First-principles data

We ran LDA on monoclinic ordered Co2Si0.75Ge0.25 (space group #6) (opposite spins on successive (010) layers) and found that its net magnetic moment is 0.00 μB per atom.
When gallium phosphide (constrained to the InP lattice) is calculated with r²SCAN, the Poisson's ratio (Hill average) is -0.049, the longitudinal speed of sound in a polycrystal is 4.717 km/s, the transverse speed of sound in a polycrystal is 3.413 km/s and the elastic Debye temperature is 371.8 K. In the lab, unstrained GaP (zincblende, F-43m) shows a Poisson's ratio of 0.307 and a Debye temperature of 445 K.
We ran HSE06@PBE on orthorhombic antimony selenide (space group #62) (uniaxial [010] strain of -1.5%) and found that its calculated band gap is 1.11 eV. Experimentally, unstrained Sb2Se3 (orthorhombic, Pnma) has a band gap of 1.2 eV.
We ran PW91 on orthorhombic Hf1 N4 Ti2 Zr1 (space group #65) ((001) biaxial strain, ε = +1.5%) and found that its volume is 11.1 Å³ per atom.